Compound; Space group; System; Method; Result
MgSnSSe; P63mc; -; HSE06 hybrid DFT; "theoretical smallest valence-to-conduction band gap at the same k-point 2.400 eV; optical transition energy (median) 5.123 eV"
V4W; R-3m, #166; external pressure of 3 GPa; GGA-PBEsol; theoretical band gap 0.0 eV
Hg5Zn2Se3Te4; R3m; -; Stillinger-Weber (force field); bulk modulus 49 GPa
Nb5Mo3; P4/mmm; -2.4% uniaxial strain along [001]; r2SCAN+rVV10; DOS within ~0.2 eV of E_F 0.799 states/eV per atom
GaB2N2As; Fmm2; -; vdW-DF2; theoretical smallest valence-to-conduction band gap at the same k-point 1.219 eV
In3Ga5Sb5As3; Pmm2; +1.5% biaxial strain in the (100) plane; vdW-DF2; atomic volume 34 Å3/atom
MgAg2SnS4; P-42m, #111; -; r2SCANh; theoretical band gap 1.6 eV
PbSnZnSe3; P3m1; -; r2SCAN meta-GGA; hole effective mass (harmonic mean over directions) 0.534 mₑ
Ti3PtO; Pm-3m, #221; -; AM05; "DOS within ~0.2 eV of E_F 1.104 states/eV per atom; largest local spin magnetic moment μ_spin 0.000 μB"
Cr2ZnN; P63/mmc, #194; -; DFT-LDA; atomic volume 10 Å3/atom
Li6PO5I; F-43m, #216; -; r2SCAN meta-GGA; atomic volume 11 Å3/atom
Y4H11F; Cm, #8; -; GGA-PBEsol; "G_VRH 56.09 GPa; VRH-averaged elastic modulus E 139.3 GPa; Poisson's ratio (Hill) 0.241; polycrystalline longitudinal elastic wave velocity v_l 6.253 km s⁻¹; aggregate shear-wave velocity V_S 3.650 km s⁻¹; elastic-constant Debye temperature T_D 568.9 K"